[PBEsol on rescaled r2SCAN geometries] one additional F atom incorporated in an amorphous TaC matrix, 1 cell, minimum-energy site, neighbor distances d(Ta) = 2.20, 2.20, 2.21 Å, excl. ZPE (remark: not checked against measurements; a site's energy may be too low, if the glass itself settled; a most stable site has a host atom moved to another place, and a lower one may have been missed; a learned potential made the glass): solution energy E_sol at the lowest-energy site (per atom, referenced to F₂ gas) = -3.75 eV
[PBEsol ΔSCF on r2SCAN+rVV10 geometries] amorphous SiO₂ bearing 4.1 OH groups per square nanometer, O atom (bonded to C and Hf; accepting an H bond from O; one of 4 alike) of intact adsorbed Hf(OiPr)4, surface coverage 0.34 nm⁻² (remark: not checked against measurements; one small patch, and a learned potential made the glass; the surface is metastable, as it has a lower form; at best metastable, as a reacted form is lower): core-level O 1s binding-energy shift (relative to O bonded to C and Hf in gaseous Hf(OiPr)4) = -0.05 eV
[PBEsol on HSE06 geometries] theta-alumina, gallium–hafnium defect pair (GaAl–HfAl), charge 0, spin 1/2, on the Al site with 4 O at a mean 1.77 Å and the Al site with 6 O at a mean 1.93 Å, about C1 symmetry, nucleus: Al with 6 O at 1.80 to 2.01 Å, 4.42 Å from the atom with the most spin (remark: this charge is never the stable one; the isotropic part lacks core polarization): ²⁷Al isotropic hyperfine coupling constant = 43.8 MHz, ²⁷Al anisotropic hyperfine constant b (A∥ = a + 2b) = 1.79 MHz
[r2SCAN+rVV10] β-Si₃N₄(0001) with F and NH coverages of 6.0 and 6.0 nm⁻², etch step (*N)SiF3 + H(g) → *NH + SiF3(g) (H• breaking the last Si-N back bond, from the N side; once the site has reacted with 2 HF), lateral cell size: 1.50 nm² (remark: one edge is a state of the slab's back): vacuum-aligned HOMO level of the starting slab = -6.37 eV, slab LUMO energy vs. vacuum before the reaction step = -1.75 eV, highest occupied orbital energy ε_HOMO of the slab relative to E_vac (post-step, any volatile product removed) = -6.07 eV, vacuum-aligned lowest unoccupied level of the product slab, free of gaseous products = -1.46 eV
[r2SCAN] a-In-Ga-O (cation ratio In:Ga = 1:5), Ga atom (bonded to 4 O; 3.69 Å from the defect) at an O vacancy (charge 0; the missing O was bonded to 3 Ga; nearest metals Ga at 1.4 Å, Ga at 1.7 Å, Ga at 2.8 Å, Ga at 3.1 Å and Ga at 3.3 Å) (remark: not checked against measurements; a learned potential made the glass; includes a lasting rearrangement of the glass; with the core hole its sign may differ): initial-state Ga 1s core-level binding energy shift relative to the Ga average in the defect-free film = 0.03 eV, Ga 1s BE shift (initial state only, same atom, defective minus pristine) = -0.12 eV
[ωB97M-V/C-PCM//B3LYP-D4] Si-N bond breaking in silicon nitride (modeled by the cluster Si(NH₂)(OH)₂-NH₂) by an aqueous F⁻/NH₄⁺ etchant, extra explicit H2O: 3, etchant: 1 mol/L, preassociated, mechanism: associative (remark: this method missed its lab check; the change with temperature is unreliable; ωB97M-V's Si-N barriers are far below those from measured etch rates): log10 of the pseudo-first-order Eyring rate constant per bond in s⁻¹ at 80 °C and 1 mol/L preassociated etchant = 4.3
[r2SCAN] non-crystalline In–Ga–Zn oxide with [In]:[Ga]:[Zn] = 4:1:1, 102 O atoms, non-defective cell, melt-quench realization 6 (remark: not checked against measurements; a learned potential made the glass): average initial-state chemical shift in O 1s binding energy for the 13 atoms coordinated to 2 In and 1 Ga, with respect to the mean over all oxygen atoms = -0.11 eV, average O 1s binding energy of the 5 atoms bound to 2 In, 1 Ga and 1 Zn relative to that of all O atoms (initial-state approximation) = 0.21 eV, average initial-state chemical shift in O 1s binding energy for the 4 atoms coordinated to 2 In and 1 Zn, with respect to the mean over all oxygen atoms = -0.40 eV, mean initial-state 1s binding energy of the 12 O atoms bound to 3 In minus that of all O atoms = -0.43 eV, average initial-state chemical shift in O 1s binding energy for the 11 atoms coordinated to 3 In and 1 Ga, with respect to the mean over all oxygen atoms = 0.26 eV, average initial-state chemical shift in O 1s binding energy for the 16 atoms coordinated to 3 In and 1 Zn, with respect to the mean over all oxygen atoms = 0.09 eV
[r2SCAN] a-Ga-Zn-O (cation ratio Ga:Zn = 1:5), O atom (bonded to 1 Ga and 2 Zn; 2.88 Å from the defect) at an O vacancy holding two H (charge +2; as one H on metal and a hydroxyl; the missing O was bonded to 1 Ga and 3 Zn; nearest metals Ga at 1.7 Å, Zn at 2.1 Å, Zn at 2.1 Å, Zn at 2.3 Å and Zn at 3.4 Å) (remark: such values missed their lab check; a learned potential made the glass): ¹⁷O NMR quadrupolar coupling parameter C_Q = 3.70 MHz, ηQ = 0.03
[r2SCAN] wurtzite zinc oxide in P6₃mc, aluminum–sodium defect pair (AlZn–NaZn), charge 0, C1 symmetry, atom: the defect's Al, with 4 O as neighbours: largest principal self-force constant with all other atoms frozen = 29.0 eV/Å², self-force constant along the middle principal axis with the rest of the lattice frozen = 24.6 eV/Å², minimum principal value of the onsite force-constant tensor Φii (all other atoms clamped) = 23.5 eV/Å²
[rev-vdW-DF2] ring fragment cyclo[C(CH₃)CH₂CH₂CHCH] on Al-terminated D0_23-ZrAl₃(110): q_Bader(ads) = -0.78 e, ΔWF on adsorption, 1.47 nm² per adsorbate = -0.42 eV, highest adsorbate normal-mode frequency (harmonic approximation) = 3056 cm⁻¹
[HSE06] wurtzite gallium nitride in P6₃mc, indium–magnesium defect pair (InGa–MgGa), charge 0, spin 1/2, about C1 symmetry, nucleus: In with 4 N at 2.07 to 2.13 Å, part of the defect, 4.6 Å from the atom with the most spin (remark: may not be the lowest state of this charge; the cell is far too small for this state; sensitive to the k-mesh): CQ(¹¹⁵In) = -92.7 MHz, quadrupolar asymmetry parameter ηQ = 0.52, ∫(ρ↑ − ρ↓) dV over the atom's Voronoi cell = -0.001 electrons, s-orbital spin population in the atom's PAW sphere = -0.002 electrons, PAW-sphere p spin population of the atom = 0.001 electrons, atomic d spin population ρd (PAW sphere) = 0.003 electrons
[rev-vdW-DF2] dissociation of adsorbed O₂ into 2 adsorbed O on Rh(111) precovered with 2.5 N,N'-dimethylacetamidinate per nm², 1.57 nm² cell, Me-amd: N,N'-dimethylacetamidinate (remark: not checked against measurements): energy of reaction with all species adsorbed separately = -2.53 eV